Simulation summary

B2GP-PLYP-D3(BJ)//ωB97X-D3(BJ) gives the gas-phase ion-pair formation e⁻ + ScCl2(NEtMe) → ScCl(NEtMe)⁺ + Cl⁻ + e⁻ (remark: not checked against measurements) a thermodynamic energy threshold E_thr at 0 K of 7.57 eV.
CCSD(T)//ωB97X-D3(BJ) gives dissociative electron ionization of gaseous GaH3(CO) to GaH3⁺ (as an ion–neutral complex), CO and 2 electrons (remark: not checked against measurements) a thermodynamic energy threshold E_thr at 0 K of 10.57 eV.
B2GP-PLYP-D3(BJ)//ωB97X-D3(BJ) gives the gas-phase dissociative ionization e⁻ + GaCpCl2 → GaCpCl + Cl⁺ + 2 e⁻ (remark: not checked against measurements) a thermodynamic energy threshold E_thr at 0 K of 17.04 eV.
PBE0-D3(BJ)//ωB97X-D3(BJ) predicts that the reaction SnF3(g) + e⁻ → SnF2⁻(g) + F(g) (remark: not checked against measurements) has a thermodynamic energy threshold E_thr at 0 K of 1.44 eV.
r2SCAN-D4//ωB97X-D3(BJ) predicts that the process ClCO(g) + e⁻ → CCl(g) + O⁺(g) + 2e⁻ (remark: not checked against measurements) has a thermodynamic energy threshold E_thr at 0 K of 21.09 eV.
B2GP-PLYP-D3(BJ)//ωB97X-D3(BJ) gives electron-impact dissociative attachment of SiCl2(OH)2 gas forming SiCl(OH)2 and Cl⁻ (remark: not checked against measurements) a thermodynamic energy threshold E_thr at 0 K of 1.34 eV.
ωB97M-V//ωB97X-D3(BJ) predicts that dissociative electron attachment to gas-phase TiCl(NH3) producing TiCl⁻ and NH3 (remark: not checked against measurements; a ground state's spin is unsure) has a thermodynamic energy threshold E_thr at 0 K of -0.14 eV.
CCSD(T)//ωB97X-D3(BJ) gives the gas-phase dissociative ionization e⁻ + RuOBr4 → RuOBr3 + Br⁺ + 2 e⁻ (remark: not checked against measurements; some of this molecule's thresholds have a large triples correction) a thermodynamic energy threshold E_thr at 0 K of 12.89 eV.
PBE0-D3(BJ)//ωB97X-D3(BJ) gives the reaction PbH3(g) + e⁻ → PbH2⁻(g) + H(g) (remark: not checked against measurements) a thermodynamic energy threshold E_thr at 0 K of 0.28 eV.
B2GP-PLYP-D3(BJ)//ωB97X-D3(BJ) gives the gas-phase dissociative ionization e⁻ + CoCp(C2H4) → Co(C2H4) + Cp⁺ + 2 e⁻ (remark: not checked against measurements; spin-contaminated; a ground state's spin is unsure) a thermodynamic energy threshold E_thr at 0 K of 12.39 eV.
CCSD(T)//ωB97X-D3(BJ) gives the gas-phase dissociative ionization e⁻ + HfCl(OMe)2 → Hf(OMe)2⁺ + Cl + 2 e⁻ (remark: not checked against measurements) a thermodynamic energy threshold E_thr at 0 K of 11.31 eV.
B2GP-PLYP-D3(BJ)//ωB97X-D3(BJ) gives the gas-phase dissociative electron attachment e⁻ + WF5(SH) → WF4(SH) + F⁻ (remark: not checked against measurements) a thermodynamic energy threshold E_thr at 0 K of 0.86 eV.
r2SCAN-D4//ωB97X-D3(BJ) gives the gas-phase dissociative electron attachment e⁻ + SiCl3(OAc) → SiCl3⁻ + OAc (remark: not checked against measurements) a thermodynamic energy threshold E_thr at 0 K of 1.78 eV.
r2SCAN-D4//ωB97X-D3(BJ) gives the process BCl2(OH2)(g) + e⁻ → BCl(OH2)(g) + Cl⁺(g) + 2e⁻ (remark: not checked against measurements; a ligand is only loosely held, with no true bond) a thermodynamic energy threshold E_thr at 0 K of 17.17 eV.
PBE0-D3(BJ)//ωB97X-D3(BJ) predicts that the reaction GeBrI3(g) + e⁻ → GeBrI2⁻(g) + I(g) (remark: not checked against measurements) has a thermodynamic energy threshold E_thr at 0 K of -1.37 eV.
PBE0-D3(BJ)//ωB97X-D3(BJ) gives the gas-phase dissociative electron attachment e⁻ + ZnEt(nBu) → Zn(nBu) + C2H5⁻ (remark: not checked against measurements) a thermodynamic energy threshold E_thr at 0 K of 3.09 eV.